Simulation summary

[DFT (r2SCAN)] the (401) twin boundary in β-Ga2O3: shortest Ga-Ga distance = 2.97 Å, shortest Ga-O distance = 1.77 Å, shortest O-O distance = 2.56 Å